Computed values

Sr6TeS4Se (space group C2/m), at 2 GPa / Hartree-Fock / calculated min. direct gap: 9.030 eV
Li2CuAsS4 (space group Pc) / r2SCAN / mass density: 2.969 g cm⁻³ / mean NN distance: 2.256 Å / cell parameter a: 6.219 Å / unit-cell parameter b: 6.498 Å / lattice parameter c: 9.941 Å / cell angle beta (conventional cell): 128.6 °
Y2CuO4 (space group I4/mmm) / SevenNet-l3i5 (machine-learned potential) / ΔEf: -2.66 eV/atom
TaIrCo6 (space group P4/mmm) / TM / average DOS within approximately ±0.2 eV of the Fermi level: 1.182 states/eV per atom / degree of spin polarisation around EF: -10.52 % / maximum atom-resolved spin moment: 1.213 μ_B
VNi2Si (space group P21/m), at 20 GPa / SCAN+rVV10 / average DOS within approximately ±0.2 eV of the Fermi level: 0.565 states/eV per atom
BeCd2HgS4 (space group I-42m) / HSE06 / mass density: 5.269 g cm⁻³ / mean NN distance: 2.286 Å / cell parameter a: 5.635 Å / lattice parameter c: 11.17 Å / mean Be-site bond distance (CN = 4): 2.126 Å
Hf4C2AsSe (space group P-6m2) / r2SCAN / cell parameter a: 3.427 Å / lattice parameter c: 12.39 Å / mass density: 11.75 g cm⁻³ / mean NN distance: 2.418 Å
Sc2Ti2Ni7Pd5 (space group I-42m), +3% (001) biaxial strain, out-of-plane dimension fixed / MACE-MPA-0 (machine-learned potential) / strain energy per atom: 25.64 meV/atom / average of the two in-plane principal stresses (tension taken as positive): 9.280 GPa
C4Cl6Ge2O4Ru (space group P2_1/c), at 4 GPa / optB88-vdW (remark: doubtful) / electron band mass: 2.83 m₀
TaCu (space group P2_1/m) / r2SCAN / mean Cu-site bond distance (CN = 12): 2.775 Å
Y2Ga4ScAlN8 (space group Amm2), -1% uniaxial strain along [001] / HSE06 / maximum first-shell bond length around scandium: 2.101 Å
UCo6Ge6 (space group P6/mmm) / PBEsol / ΔEf: -0.28 eV/atom
Sc3P2Bi (space group P63/mmc), -4.5% uniaxial strain along [0001] / r2SCAN / strain energy per atom: 14.27 meV/atom / uniaxial stress σ (positive in tension): -4.497 GPa
Na2CaBr4 (space group I4/mmm) / GW (G0W0 from r2SCAN) / calculated min. direct gap: 5.943 eV
ordered GeSe0.75Te0.25, 2D slab / PBEsol / cell parameter a: 4.002 Å / unit-cell parameter b: 8.204 Å / mean NN distance: 2.549 Å / distance between the outermost atomic planes: 2.912 Å
Fe9Al2Ga (space group C2/m), chemically ordered, Immm / HSE06 (remark: doubtful: the cells may be in different spin or electronic states, so their differences needn't come from the stated change) / average DOS within approximately ±0.4 eV of the Fermi level: 0.382 states/eV per atom / degree of spin polarisation around EF: -40.96 % / maximum atom-resolved spin moment: 2.945 μ_B
C6H28N6S6Sn2 (space group P-1) / PBEsol+D3 (remark: doubtful: it includes the strain energy of another functional's geometry) / ΔEf: -0.35 eV/atom
LaZrNi2Ge2 (space group P-3m1) / MACE-MPA-0 (machine-learned potential) / elastic constant C44: 45.57 GPa / polycrystalline Poisson's ratio ν (Hill average): 0.276 / isotropic aggregate VP: 4.864 km/s / transverse sound velocity vt of the polycrystalline aggregate: 2.707 km/s / Debye temperature from elastic wave velocities: 338.1 K
Ca6Cd2N (space group Fm-3m) / PBEsol / ΔEf: -0.46 eV/atom
Mn2C (space group P6_3/mmc) / PBEsol / ΔEf: -0.17 eV/atom
Al3Ni4 (space group I4/mmm) / PBEsol / ΔEf: -0.42 eV/atom
Li2SnGeS4 (space group Cm) / HSE06 / calculated min. direct gap: 2.865 eV
Nb2MoSe8 (space group C2/m) / PBEsol / volume per atom: 28.8 A^3/atom
CsHgNO3Cl2 (space group P6_3/mmc), +1% biaxial strain parallel to (10-10) / r2SCAN / strain energy per atom: 0.089 meV/atom / average of the two in-plane principal stresses (tension taken as positive): 0.234 GPa
CsCaP (space group P4/nmm) / HSE06 / elastic constant C33: 33.91 GPa / elastic constant C44: 7.52 GPa / polycrystalline Poisson's ratio ν (Hill average): 0.268 / isotropic aggregate VP: 3.530 km/s / transverse sound velocity vt of the polycrystalline aggregate: 1.988 km/s / Debye temperature from elastic wave velocities: 201.2 K
Ti3Ir2Cu2Al (space group Pmm2) / PBEsol / average DOS within approximately ±0.2 eV of the Fermi level: 0.744 states/eV per atom
Ca3Lu3As2PS3 (space group Cm) / rev-vdW-DF2 / calculated E_gap: 0.36 eV
ordered Ta0.5Nb0.5Te2 (space group R3m) / HSE06+D3(BJ) / volume per atom: 23.9 A^3/atom
ZrMo2O8 (space group P-3m1), ε_[11-20] = -1%, uniaxial / HSE06 / calculated E_gap: 4.52 eV
Ti3HfC3 (space group Cmcm) / MACE-MPA-0 (machine-learned potential) / bulk modulus B: 212 GPa
SiCl4 (space group C2/c) / HSE06+D3 / calculated min. direct gap: 7.252 eV / median energy of optical excitations: 12.13 eV
In3B2SbAs4 (space group Imm2) / AM05 / average DOS within approximately ±0.2 eV of the Fermi level: 0.121 states/eV per atom